low-density amorphous InGaZnO₄ (5.24 g/cm³), O atom (bonded to 1 In and 2 Ga; 3.25 Å from the defect) at interstitial H (charge +1; as a hydroxyl; nearest metals Ga at 2.3 Å, Zn at 2.6 Å, Zn at 2.8 Å, Ga at 3.3 Å and In at 3.5 Å) / r²SCAN (remark: such values missed their lab check; a learned potential made the glass) / ¹⁷O quadrupole coupling constant (C_Q): 4.45 MHz / EFG tensor asymmetry: 0.54